Simulation summary

WC run on Mg2YAu2 [I4/mmm], (100) surface, 8.1 Å film (remark: doubtful) finished: density of states within about 0.2 eV of the Fermi energy = 0.558 states/eV per atom
DFT-r2SCAN run on Cd2SeTe5Zn4 [P1, #1], B at the Zn position (site 1 of 4), 1 of 8 replaced finished: substitutional energy = 3.64 eV
BLYP run on Ba2Ga3Si [No. 187], (11-20) facet, d_slab = 4.3 Å finished: density of states within about 0.2 eV of the Fermi energy = 0.786 states/eV per atom
DFT (LDA) run on Sc3IrRh2Sn3 [No. 189], (10-10) facet, d_slab = 6.4 Å finished: workfunction = 3.70 eV
DFT-HSE06 run on Hf2CSn [No. 160], (11-20) facet, d_slab = 4.9 Å finished: density of states within about 0.2 eV of the Fermi energy = 0.453 states/eV per atom
DFT-r2SCAN run on Mg2ZrRh [No. 99], (110) facet, d_slab = 4.6 Å finished: density of states within about 0.2 eV of the Fermi energy = 0.743 states/eV per atom
HSEsol run on Hf2CSe [P63/mmc], (11-20) surface, 5.1 Å film (remark: doubtful: it includes the strain energy of another functional's geometry) finished: surface energy = 2.45 J m-2
DFT-HSE06 run on CdGaSbSe [No. 160], Te_Sb center, sublattice concentration 1/13 finished: computed widest gap in the density of states around E_F = 0.822 eV, computed E_LUMO − E_HOMO = 0.000 eV